DFT results

Calculations on a Zn atom (bonded to 4 O; 2.12 Å from the defect) at an O vacancy holding two H (charge +2; as one H on metal and a hydroxyl; the missing O was bonded to 2 In and 1 Zn; nearest metals In at 2.1 Å, Zn at 2.1 Å, In at 2.2 Å, Ga at 2.9 Å and Zn at 3.4 Å) in non-crystalline InGaZnO4 formed by cooling at 3 kelvin per picosecond with HSE06 on r2SCAN geometries (remark: such values missed their lab check; a learned potential made the glass) yield a ⁶⁷Zn C_Q of 28.6 MHz.